First-principles data

Within DFT (r2SCAN), a free-standing 1.28 nm thick (100) film of NiSi (Pnma) (20 atomic layers, both faces Si-terminated and cut 0.87 Å above the next Ni layer, with 5.4 Cl atoms/nm² adsorbed in an ordered layer on the top face, 300 K, current along [010]) (remark: not checked against measurements) is found to have a ballistic conductance normalised to width of 7.98 G₀/nm, an area-specific ballistic conductance G_bal/A of 0.484 ×10¹⁵ S/m², a ballistic conductance per unit area relative to bulk of 0.854, a conductivity normalised by its bulk value at the same constant τ of 0.556 and a fraction of the adsorbate-free film's ballistic conductance along the same lattice direction of 0.937. Within DFT (r2SCAN), a free-standing (11-20) slab, 1.13 nm thick, of hexagonal MoP (molybdenum phosphide) (No. 187) (7 atomic layers, with 5.6 Cl atoms/nm² adsorbed in an ordered layer on the top face, 300 K, current along [0001]) (remark: not checked against measurements; magnetic here, unlike the bulk, perhaps spuriously; functionals differ widely on its moments; the adsorbed atoms are so close that they probably repel and overlap) is found to have a ballistic conductance normalised to width of 6.80 G₀/nm, an area-specific ballistic conductance G_bal/A of 0.465 ×10¹⁵ S/m², a ballistic conductance per unit area relative to bulk of 0.633, a conductivity normalised by its bulk value at the same constant τ of 0.417, a relative contribution of the majority spin channel to the total ballistic conductance of 58 % and a fraction of the adsorbate-free film's ballistic conductance along the same lattice direction of 1.01. Within DFT (r2SCAN), a free-standing (100) slab, 0.85 nm thick, of tetragonal Mo2N (molybdenum nitride) (No. 141) (4 atomic layers, 300 K, current along [010]) (remark: not checked against measurements) is found to have a ballistic conductance normalised to width of 5.90 G₀/nm, an area-specific ballistic conductance G_bal/A of 0.538 ×10¹⁵ S/m², a ballistic conductance per unit area relative to bulk of 0.583 and a conductivity normalised by its bulk value at the same constant τ of 0.544. A free-standing (110) slab, 0.44 nm thick, of tetragonal intermetallic Os2Al3 (No. 139) (2 atomic layers, 300 K, current along [1-10]) was studied in DFT (r2SCAN) (remark: not checked against measurements), where its Sharvin conductance per unit width with E_F shifted by -0.2 eV equals 3.06 G₀/nm, its Sharvin conductance per unit width with E_F shifted by -0.1 eV equals 2.91 G₀/nm, its Sharvin conductance per unit width with E_F shifted by +0.1 eV equals 1.31 G₀/nm and its Sharvin conductance per unit width with E_F shifted by +0.2 eV equals 1.60 G₀/nm. A free-standing (110) slab, 0.78 nm thick, of cubic TaN (tantalum nitride) (No. 225) (5 atomic layers, 300 K, current along [001]) was studied in RPBE on rescaled r2SCAN geometries (remark: not checked against measurements), where its ballistic conductance normalised to width equals 7.92 G₀/nm, its area-specific ballistic conductance G_bal/A equals 0.783 ×10¹⁵ S/m², its ballistic conductance per unit area relative to bulk equals 0.539, its conductivity normalised by its bulk value at the same constant τ equals 0.273 and its relative contribution of the majority spin channel to the total ballistic conductance equals 50 %. Within RPBE on rescaled r2SCAN geometries, a free-standing 1.88 nm thick (101) film of Al3Hf (I4/mmm) (D022 structure, 21 atomic layers, both faces Al-terminated and cut 0.90 Å above the next Al layer, 300 K, current along [1-1-1]) (remark: not checked against measurements; partly reconstructed from the ideal cut) is found to have a ballistic conductance normalised to width of 9.00 G₀/nm, an area-specific ballistic conductance G_bal/A of 0.366 ×10¹⁵ S/m², a ballistic conductance per unit area relative to bulk of 0.773 and a conductivity normalised by its bulk value at the same constant τ of 0.614. Within PBEsol on rescaled r2SCAN geometries, a free-standing 2.98 nm thick (001) film of TiSi2 (Fddd) (with a the shortest axis and c the longest, 14 atomic layers, with 5.1 F atoms/nm² adsorbed in an ordered layer on the top face, 300 K, current along [100]) (remark: not checked against measurements) is found to have a ballistic conductance normalised to width of 20.4 G₀/nm, an area-specific ballistic conductance G_bal/A of 0.533 ×10¹⁵ S/m², a ballistic conductance per unit area relative to bulk of 0.793, a conductivity normalised by its bulk value at the same constant τ of 0.630 and a fraction of the adsorbate-free film's ballistic conductance along the same lattice direction of 0.976. A free-standing (100) slab, 1.34 nm thick, of cubic TaC (tantalum carbide) (No. 225) (6 atomic layers, 300 K, current along [011]) was studied in RPBE on rescaled r2SCAN geometries (remark: not checked against measurements), where its ballistic conductance normalised to width equals 16.8 G₀/nm, its area-specific ballistic conductance G_bal/A equals 0.962 ×10¹⁵ S/m², its ballistic conductance per unit area relative to bulk equals 0.909 and its conductivity normalised by its bulk value at the same constant τ equals 0.829. A free-standing (11-20) slab, 0.2 nm thick, of trigonal intermetallic Cu2Al3 (No. 164) (1 atomic layer, 300 K, current along [0001]) was studied in RPBE on rescaled r2SCAN geometries (remark: not checked against measurements), where its Sharvin conductance per unit width with E_F shifted by -0.2 eV equals 3.73 G₀/nm, its Sharvin conductance per unit width with E_F shifted by -0.1 eV equals 3.72 G₀/nm, its Sharvin conductance per unit width with E_F shifted by +0.1 eV equals 2.85 G₀/nm and its Sharvin conductance per unit width with E_F shifted by +0.2 eV equals 2.38 G₀/nm. A free-standing (100) slab, 1.22 nm thick, of cubic intermetallic PtAl (No. 198) (10 atomic layers, both faces Al/Pt-terminated and cut 0.92 Å above the next Al/Pt layer, with 4.2 H atoms/nm² adsorbed in an ordered layer on the top face, 300 K, current along the more conductive in-plane <100> axis) was studied in DFT (r2SCAN) (remark: not checked against measurements), where its ballistic conductance normalised to width equals 4.79 G₀/nm, its area-specific ballistic conductance G_bal/A equals 0.304 ×10¹⁵ S/m², its ballistic conductance per unit area relative to bulk equals 1.51, its conductivity normalised by its bulk value at the same constant τ equals 1.42 and its fraction of the adsorbate-free film's ballistic conductance along the same lattice direction equals 0.976. A free-standing (111) slab, 1.53 nm thick, of cubic intermetallic Al2Sc (No. 227) (13 atomic layers, both faces Al-terminated and cut 1.64 Å above the next Sc layer, 300 K, current along [10-1]) was studied in RPBE on rescaled r2SCAN geometries (remark: not checked against measurements), where its Sharvin conductance per unit width with E_F shifted by -0.2 eV equals 10.8 G₀/nm, its Sharvin conductance per unit width with E_F shifted by -0.1 eV equals 9.21 G₀/nm, its Sharvin conductance per unit width with E_F shifted by +0.1 eV equals 8.12 G₀/nm and its Sharvin conductance per unit width with E_F shifted by +0.2 eV equals 6.69 G₀/nm. A free-standing (110) slab, 2.29 nm thick, of cubic intermetallic PtAl2 (No. 225) (11 atomic layers, 300 K, current along [001]) was studied in PBEsol on rescaled r2SCAN geometries (remark: not checked against measurements), where its Sharvin conductance per unit width with E_F shifted by -0.2 eV equals 21.5 G₀/nm, its Sharvin conductance per unit width with E_F shifted by -0.1 eV equals 21.5 G₀/nm, its Sharvin conductance per unit width with E_F shifted by +0.1 eV equals 19.6 G₀/nm and its Sharvin conductance per unit width with E_F shifted by +0.2 eV equals 19.0 G₀/nm. A free-standing (10-10) slab, 1.78 nm thick, of trigonal Ta2N (tantalum nitride) (No. 164) (20 atomic layers, both faces Ta-terminated and cut 0.89 Å above the next Ta layer, 300 K, current along [0001]) was studied in RPBE on rescaled r2SCAN geometries (remark: not checked against measurements; functionals differ widely on its moments), where its Sharvin conductance per unit width with E_F shifted by -0.2 eV equals 14.8 G₀/nm, its Sharvin conductance per unit width with E_F shifted by -0.1 eV equals 15.9 G₀/nm, its Sharvin conductance per unit width with E_F shifted by +0.1 eV equals 15.0 G₀/nm and its Sharvin conductance per unit width with E_F shifted by +0.2 eV equals 15.0 G₀/nm. Within RPBE on rescaled r2SCAN geometries, a free-standing (110) slab, 1.43 nm thick, of cubic intermetallic ScAl (No. 221) (6 atomic layers, 300 K, current along [1-10]) (remark: not checked against measurements) is found to have a ballistic conductance normalised to width of 6.55 G₀/nm, an area-specific ballistic conductance G_bal/A of 0.351 ×10¹⁵ S/m², a ballistic conductance per unit area relative to bulk of 0.904 and a conductivity normalised by its bulk value at the same constant τ of 0.698. Within DFT (r2SCAN), a free-standing (110) slab, 0.64 nm thick, of cubic intermetallic AuAl2 (No. 225) (3 atomic layers, 300 K, current along [001]) (remark: not checked against measurements) is found to have a ballistic conductance normalised to width of 6.28 G₀/nm, an area-specific ballistic conductance G_bal/A of 0.764 ×10¹⁵ S/m², a ballistic conductance per unit area relative to bulk of 1.04 and a conductivity normalised by its bulk value at the same constant τ of 0.818. A free-standing 1.25 nm thick (110) film of OsSi (Pm-3m) (6 atomic layers, 300 K, current along [001]) was studied in PBEsol on rescaled r2SCAN geometries (remark: not checked against measurements), where its Sharvin conductance per unit width with E_F shifted by -0.2 eV equals 11.3 G₀/nm, its Sharvin conductance per unit width with E_F shifted by -0.1 eV equals 11.2 G₀/nm, its Sharvin conductance per unit width with E_F shifted by +0.1 eV equals 10.7 G₀/nm and its Sharvin conductance per unit width with E_F shifted by +0.2 eV equals 10.0 G₀/nm. A free-standing (0001) slab, 1.31 nm thick, of hexagonal TaSi2 (tantalum silicide) (No. 180) (6 atomic layers, 300 K, current along [11-20]) was studied in DFT (r2SCAN) (remark: not checked against measurements), where its ballistic conductance normalised to width equals 8.99 G₀/nm, its area-specific ballistic conductance G_bal/A equals 0.531 ×10¹⁵ S/m², its ballistic conductance per unit area relative to bulk equals 1.42 and its conductivity normalised by its bulk value at the same constant τ equals 1.11. Within RPBE on rescaled r2SCAN geometries, a free-standing (10-10) slab, 3.03 nm thick, of hexagonal WC (tungsten carbide) (No. 187) (24 atomic layers, unlike faces with the top one C-terminated, 300 K, current along [1-210]) (remark: not checked against measurements; functionals differ widely on its moments) is found to have a Sharvin conductance per unit width with E_F shifted by -0.2 eV of 21.4 G₀/nm, a Sharvin conductance per unit width with E_F shifted by -0.1 eV of 19.4 G₀/nm, a Sharvin conductance per unit width with E_F shifted by +0.1 eV of 15.3 G₀/nm and a Sharvin conductance per unit width with E_F shifted by +0.2 eV of 13.2 G₀/nm. Within PBEsol + non-self-consistent spin-orbit coupling on rescaled r2SCAN geometries, a free-standing (001) slab, 0.57 nm thick, of tetragonal TaP (tantalum phosphide) (No. 109) (4 atomic layers, unlike faces with the top one Ta-terminated, with 9 F atoms/nm² adsorbed in an ordered layer on the top face, 300 K, current along the less conductive in-plane <100> axis) (remark: not checked against measurements) is found to have a Sharvin conductance per unit width with E_F shifted by -0.2 eV of 2.77 G₀/nm, a Sharvin conductance per unit width with E_F shifted by -0.1 eV of 2.46 G₀/nm, a Sharvin conductance per unit width with E_F shifted by +0.1 eV of 2.73 G₀/nm and a Sharvin conductance per unit width with E_F shifted by +0.2 eV of 2.34 G₀/nm. Within PBEsol on rescaled r2SCAN geometries, a free-standing (100) slab, 0.46 nm thick, of cubic intermetallic Nb3Al (No. 223) (3 atomic layers, both faces Al/Nb-terminated, 300 K, current along the more conductive in-plane <100> axis) (remark: not checked against measurements; functionals differ widely on its moments) is found to have a ballistic conductance normalised to width of 4.63 G₀/nm, an area-specific ballistic conductance G_bal/A of 0.795 ×10¹⁵ S/m², a ballistic conductance per unit area relative to bulk of 0.822, a conductivity normalised by its bulk value at the same constant τ of 1.01 and a relative contribution of the majority spin channel to the total ballistic conductance of 59 %. A free-standing (111) slab, 0.39 nm thick, of cubic HfN (hafnium nitride) (No. 225) (3 atomic layers, both faces Hf-terminated, 300 K, current along [10-1]) was studied in DFT (r2SCAN) (remark: not checked against measurements; magnetic here, unlike the bulk, perhaps spuriously), where its ballistic conductance normalised to width equals 5.05 G₀/nm, its area-specific ballistic conductance G_bal/A equals 1.00 ×10¹⁵ S/m², its ballistic conductance per unit area relative to bulk equals 0.868, its conductivity normalised by its bulk value at the same constant τ equals 0.481 and its relative contribution of the majority spin channel to the total ballistic conductance equals 19 %. Within RPBE on rescaled r2SCAN geometries, a free-standing (001) slab, 1.94 nm thick, of tetragonal intermetallic Al3Zr (No. 139) (D023 structure, 13 atomic layers, both faces Al-terminated and cut 2.14 Å above the next Al/Zr layer, 300 K, current along [110]) (remark: not checked against measurements) is found to have a Sharvin conductance per unit width with E_F shifted by -0.2 eV of 10.0 G₀/nm, a Sharvin conductance per unit width with E_F shifted by -0.1 eV of 11.8 G₀/nm, a Sharvin conductance per unit width with E_F shifted by +0.1 eV of 13.7 G₀/nm and a Sharvin conductance per unit width with E_F shifted by +0.2 eV of 13.7 G₀/nm. Within PBEsol + non-self-consistent spin-orbit coupling on rescaled r2SCAN geometries, a free-standing (110) slab, 0.65 nm thick, of tetragonal intermetallic Ru2Al3 (No. 139) (3 atomic layers, 300 K, current along [1-10]) (remark: not checked against measurements) is found to have a Sharvin conductance per unit width with E_F shifted by -0.2 eV of 5.11 G₀/nm, a Sharvin conductance per unit width with E_F shifted by -0.1 eV of 5.66 G₀/nm, a Sharvin conductance per unit width with E_F shifted by +0.1 eV of 4.45 G₀/nm and a Sharvin conductance per unit width with E_F shifted by +0.2 eV of 4.56 G₀/nm. Within PBEsol on rescaled r2SCAN geometries, a free-standing (0001) slab, 0.46 nm thick, of hexagonal Ti (No. 194) (2 atomic layers, 300 K, current along [11-20]) (remark: not checked against measurements) is found to have a Sharvin conductance per unit width with E_F shifted by -0.2 eV of 6.03 G₀/nm, a Sharvin conductance per unit width with E_F shifted by -0.1 eV of 7.29 G₀/nm, a Sharvin conductance per unit width with E_F shifted by +0.1 eV of 7.47 G₀/nm and a Sharvin conductance per unit width with E_F shifted by +0.2 eV of 6.78 G₀/nm. A free-standing (110) slab, 1.14 nm thick, of cubic Cu (No. 225) (9 atomic layers, with 5.5 F atoms/nm² adsorbed in an ordered layer on the top face, 300 K, current along [1-10]) was studied in PBEsol on rescaled r2SCAN geometries (remark: not checked against measurements), where its ballistic conductance normalised to width equals 13.5 G₀/nm, its area-specific ballistic conductance G_bal/A equals 0.919 ×10¹⁵ S/m², its ballistic conductance per unit area relative to bulk equals 0.777, its conductivity normalised by its bulk value at the same constant τ equals 0.596 and its fraction of the adsorbate-free film's ballistic conductance along the same lattice direction equals 0.778. A free-standing (0001) slab, 1.19 nm thick, of hexagonal Co (No. 194) (6 atomic layers, with 9.6 H atoms/nm² adsorbed in an ordered layer on the top face, 300 K, current along [1-100]) was studied in RPBE on rescaled PBEsol geometries (remark: not checked against measurements), where its ballistic conductance normalised to width equals 16.1 G₀/nm, its area-specific ballistic conductance G_bal/A equals 1.02 ×10¹⁵ S/m², its ballistic conductance per unit area relative to bulk equals 0.986, its conductivity normalised by its bulk value at the same constant τ equals 0.909 and its relative contribution of the majority spin channel to the total ballistic conductance equals 45 %. Within RPBE on rescaled r2SCAN geometries, a free-standing 1.09 nm thick (001) film of HfSi2 (Cmcm) (6 atomic layers, 300 K, current along [100]) (remark: not checked against measurements) is found to have a ballistic conductance normalised to width of 5.01 G₀/nm, an area-specific ballistic conductance G_bal/A of 0.352 ×10¹⁵ S/m², a ballistic conductance per unit area relative to bulk of 0.929 and a conductivity normalised by its bulk value at the same constant τ of 0.811. A free-standing (010) slab, 2.48 nm thick, of orthorhombic ZrSi2 (zirconium silicide) (No. 63) (16 atomic layers, both faces Si-terminated and cut 2.14 Å above the next Zr layer, 300 K, current along [100]) was studied in DFT (r2SCAN) (remark: not checked against measurements), where its Sharvin conductance per unit width with E_F shifted by -0.2 eV equals 14.0 G₀/nm, its Sharvin conductance per unit width with E_F shifted by -0.1 eV equals 13.3 G₀/nm, its Sharvin conductance per unit width with E_F shifted by +0.1 eV equals 12.1 G₀/nm and its Sharvin conductance per unit width with E_F shifted by +0.2 eV equals 13.0 G₀/nm. Within RPBE on rescaled r2SCAN geometries, a free-standing (0001) slab, 0.77 nm thick, of hexagonal intermetallic Al3Ir (No. 194) (6 atomic layers, both faces Al-terminated and cut 1.32 Å above the next Al/Ir layer, 300 K, current along [1-100]) (remark: not checked against measurements) is found to have a ballistic conductance normalised to width of 5.52 G₀/nm, an area-specific ballistic conductance G_bal/A of 0.546 ×10¹⁵ S/m², a ballistic conductance per unit area relative to bulk of 2.14, a conductivity normalised by its bulk value at the same constant τ of 2.24 and a percentage of ballistic conductance from the spin channel that dominates transport of 50 %. Within DFT (r2SCAN), a free-standing (0001) slab, 1.25 nm thick, of hexagonal Pd2Si (palladium silicide) (No. 189) (7 atomic layers, both faces Pd/Si-terminated and cut 1.75 Å above the next Pd/Si layer, 300 K, current along [11-20]) (remark: not checked against measurements) is found to have a Sharvin conductance per unit width with E_F shifted by -0.2 eV of 4.67 G₀/nm, a Sharvin conductance per unit width with E_F shifted by -0.1 eV of 4.22 G₀/nm, a Sharvin conductance per unit width with E_F shifted by +0.1 eV of 4.38 G₀/nm and a Sharvin conductance per unit width with E_F shifted by +0.2 eV of 5.02 G₀/nm. A free-standing (001) slab, 1.88 nm thick, of orthorhombic IrSi (iridium silicide) (No. 62) (24 atomic layers, both faces Si-terminated and cut 0.89 Å above the next Ir layer, 300 K, current along [100]) was studied in PBEsol + non-self-consistent spin-orbit coupling on rescaled r2SCAN geometries (remark: not checked against measurements), where its ballistic conductance normalised to width equals 4.04 G₀/nm, its area-specific ballistic conductance G_bal/A equals 0.167 ×10¹⁵ S/m², its ballistic conductance per unit area relative to bulk equals 0.864 and its conductivity normalised by its bulk value at the same constant τ equals 0.569. A free-standing 1.48 nm thick (01-12) film of Pt2Al3 (P-3m1) (21 atomic layers, 300 K, current along [2-1-10]) was studied in PBEsol on rescaled r2SCAN geometries (remark: not checked against measurements), where its Sharvin conductance per unit width with E_F shifted by -0.2 eV equals 9.88 G₀/nm, its Sharvin conductance per unit width with E_F shifted by -0.1 eV equals 10.5 G₀/nm, its Sharvin conductance per unit width with E_F shifted by +0.1 eV equals 7.84 G₀/nm and its Sharvin conductance per unit width with E_F shifted by +0.2 eV equals 7.43 G₀/nm.